r2SCAN+U gives spinel disodium molybdate a bulk modulus K of 60 GPa.
r2SCAN+U predicts that Mg9Mo3O16 in P2, #3 has a bulk modulus K of 146 GPa.
DFT (r2SCAN) predicts that CaYZrSb3 in Imm2, #44 has a bulk modulus K of 61 GPa.
r2SCAN+rVV10 predicts that Ba2SiS4 in P21/m has a bulk modulus K of 35 GPa.
DFT (r2SCAN) predicts that Zr2O3I2 in C2/m, #12 has a bulk modulus K of 27 GPa.
r2SCAN+rVV10 predicts that Ge34Sb5 in P-1, #2 has a bulk modulus K of 61 GPa.
DFT (r2SCAN) predicts that Y3InSbAsTe2 in R3m, #160 has a bulk modulus K of 44 GPa.
DFT (r2SCAN) predicts that Ba2CdS2F2 in P42/nmc, #137 has a bulk modulus K of 54 GPa.
DFT (r2SCAN) predicts that NaIrS2 in P-3m1, #164 has a bulk modulus K of 81 GPa.
DFT (r2SCAN) predicts that ScNi4As2 in R-3m has a bulk modulus K of 152 GPa.
r2SCAN+rVV10 predicts that AgIn3TeSe4 in P1, #1 has a bulk modulus K of 35 GPa.
DFT (r2SCAN) predicts that Na3LiP4O12 in C2, #5 has a bulk modulus K of 47 GPa.
DFT (r2SCAN) gives TiAuGa2 in P4/mmm a bulk modulus K of 131 GPa.
DFT (r2SCAN) gives alpha-sodium trioxovanadate(V) a bulk modulus K of 37 GPa.
DFT (r2SCAN) predicts that Ca2PbZrO6 in R-3, #148 has a bulk modulus K of 128 GPa.
DFT (r2SCAN) gives ZrRuPo in F-43m, #216 a bulk modulus K of 136 GPa.
r2SCAN+rVV10 gives Ca5Sn2As6 in Pbam, #55 a bulk modulus K of 49 GPa.
DFT (r2SCAN) gives MnGeO4 in Cmmm, #65 a bulk modulus K of 254 GPa.
r2SCAN+rVV10 predicts that B13C4N13 in Cc has a bulk modulus K of 146 GPa.
r2SCAN+U gives Ni29Ir2O32 in C2/m, #12 a bulk modulus K of 209 GPa.
r2SCAN+D4 gives As2Se3 in Pna21 a bulk modulus K of 15 GPa. As measured, As2Se3 (amorphous) has a bulk modulus of 14.038 GPa (298 K, isothermal, ultrasonic interferometry).
DFT (r2SCAN) predicts that LuTa2C3 in Immm, #71 has a bulk modulus K of 269 GPa.
DFT (r2SCAN) predicts that TiRh4SnBi2 in I4/mmm, #139 has a bulk modulus K of 111 GPa.
DFT (r2SCAN) predicts that Hf3B2Te in P63/mmc, #194 has a bulk modulus K of 141 GPa.
DFT (r2SCAN) gives Ti4VC4N in I4/m a bulk modulus K of 269 GPa.
DFT (r2SCAN) gives WP3 in Pnma, #62 a bulk modulus K of 161 GPa.
r2SCAN+rVV10 gives Ti4Nb2S9 in P-3m1, #164 a bulk modulus K of 56 GPa.
DFT (r2SCAN) predicts that KBa7Sc4Nb4O24 in P-43m, #215 has a bulk modulus K of 157 GPa.
DFT (r2SCAN) predicts that Si3CO4 in Cmcm has a bulk modulus K of 84 GPa.
DFT (r2SCAN) predicts that PdInGa in F-43m, #216 has a bulk modulus K of 98 GPa.
DFT (r2SCAN) predicts that HfPd2Zn in I4/mmm has a bulk modulus K of 169 GPa.
r2SCAN+rVV10 gives Ba2Sb in I4/mmm a bulk modulus K of 26 GPa.